First-principles data

compound, symmetry, theory, polycrystalline shear wave velocity [km s⁻¹], ΘD (elastic) [K]
ordered GaAlSe1.5S1.5, Cm, PET-OMAD-S (machine-learned potential), 2.623, 319.0
Ti2V2SiGe3, Fmm2, PET-OMat-S (machine-learned potential), 3.106, 418.3
Sn2Ge4Te3Se3, Cm, SevenNet-l3i5 (machine-learned potential), 1.467, 161.2
LaYTaNbO8, C2, MACE-MPA-0 (machine-learned potential), 2.950, 413.2